Computed values

Compound & Symmetry & Case & Method & Remark & Result \\
\hline
KLaTi2O6 & P4/mmm & neutral La vacancy (VLa), 40 atoms per supercell, pure elements as reference & optB88-vdW & doubtful: it includes the strain energy of another functional's geometry & defect formation enthalpy ΔHf 12.98 eV \\
GaAlN2 & P3m1 & neutral native Al interstitial (Al_i), 36 atoms per supercell, pure elements as reference & AM05 & doubtful: it includes the strain energy of another functional's geometry & defect formation enthalpy ΔHf 7.73 eV \\
In5P3Sb2 & Imm2 & - & PBEsol+D3(BJ) & doubtful: it includes the strain energy of another functional's geometry & heat of formation -0.05 eV atom⁻¹ \\
HfZr3N4 & Imm2 & neutral Zr vacancy (VZr) (site 1 of 2), 32 atoms per supercell, pure elements as reference & r2SCAN & - & defect formation enthalpy ΔHf 4.20 eV \\